Computed values

r²SCAN predicts that strontium copper plutonium sulfide (Sr2CuPuS5) (space group Cmc21, No. 36) has a normalized first moment of the occupied S 3p projected density of states about the VBM of -2.19 eV.